{"compound": "InGaAs2", "space_group": "P-4m2", "system": "(100) surface, 10.4 Å film", "method": "AM05", "remark": "doubtful: it includes the strain energy of another functional's geometry", "E_surf [J m-2]": 0.5}
{"compound": "Ti2AlC", "space_group": "R3m", "system": "(11-20) surface, 4.5 Å film", "method": "r2SCAN meta-GGA", "mean nearest-neighbor separation [Å]": 2.204, "vertical distance between the film's topmost and bottommost nuclei [Å]": 2.954, "minimum atomic pair distance r_min [Å]": 2.000}